DFT results

We ran rev-vdW-DF2 on Mg2In2Se3Te2 (P-3m1, #164) and found that its bulk modulus is 31 GPa.

When GaBP2 (R3m, #160) is calculated with DFT (PBEsol), the bulk modulus is 112 GPa.

We ran Stillinger-Weber (force field) on ZnCd2HgS3Se (Pm, #6) and found that its bulk modulus is 66 GPa.

When LiBaSb (P4/nmm, #129) is calculated with DFT (PBEsol), the bulk modulus is 33 GPa.

We ran DFT (PBEsol) on Na2PH (I4mm, #107) and found that its bulk modulus is 22 GPa.

When TiAg5 (P4/mmm, #123) is calculated with DFT (PBEsol), the bulk modulus is 121 GPa.

We ran DFT (PBEsol) on IrRu (Pmma) and found that its bulk modulus is 373 GPa.

When ScSbO4 (P2/c, #13) is calculated with SevenNet-l3i5+D3(BJ) (machine-learned potential), the bulk modulus is 162 GPa.

We ran DFT (PBEsol) on Al6PSb5 (Pmm2) and found that its bulk modulus is 58 GPa.

When InGa5Al2Sb8 (R3m, #160) is calculated with PET-OMAD-S (machine-learned potential), the bulk modulus is 47 GPa.

We ran r2SCAN meta-GGA on CaMgRh2N2 (P4/mmm) and found that its bulk modulus is 128 GPa.

We ran PET-OMat-S (machine-learned potential) on NiGeN2 (P63/mmc, #194) and found that its bulk modulus is 169 GPa.